Calculated properties

amorphous InGaZnO4, O atom (bonded to 1 In and 3 Zn; 3.70 Å from the defect) at interstitial H (charge +1; as a hydroxyl; nearest metals Ga at 2.3 Å, Zn at 2.4 Å, Zn at 2.6 Å, In at 2.8 Å and In at 2.8 Å) by LAK on r²SCAN geometries (remark: such values missed their lab check; a learned potential made the glass; includes a lasting rearrangement of the glass; the sign means little, as η is near 1) => nuclear quadrupole coupling constant C_Q of ¹⁷O 1.62 MHz